Computed values

With DFT (r2SCAN), we obtain for an O atom (bonded to 1 Ga and 3 Zn; 3.48 Å from the defect) at interstitial H (charge +1; as a hydroxyl; nearest metals Ga at 2.6 Å, In at 2.8 Å, Ga at 2.9 Å, Zn at 3.0 Å and Zn at 3.4 Å) in amorphous InGaZnO4 of low density (4.75 g/cm³) (remark: such values missed their lab check; a learned potential made the glass) a ¹⁷O quadrupole coupling constant (C_Q) of -1.60 MHz and a quadrupolar asymmetry of 0.72.